First-principles data

PBEsol run on lutetium chromium gold carbide Lu2CrAuC (P4/mmm, #123), under 4 GPa (remark: doubtful: differences from other cells or methods may come from unequal k-meshes, smearings or other settings) finished: largest spin moment on one atom = 1.779 μB
rVV10+U run on rubidium chromium sulfide RbCrS2 (R3m, #160), biaxially strained by +1% in the (10-10) plane finished: largest spin moment on one atom = 3.197 μB
r2SCAN run on lithium lutetium ruthenium oxide LiLu2RuO6 (P2_1/c, #14), ε_[010] = -0.8%, uniaxial finished: largest spin moment on one atom = 1.760 μB, energy relative to the unstrained cell = 0.384 meV/atom, uniaxial stress, positive in tension = -1.421 GPa
HSE06 run on nickel rhodium fluoride NiRhF6 (R-3, #148), biaxially strained by -1.2% in the (0001) plane finished: largest spin moment on one atom = 1.788 μB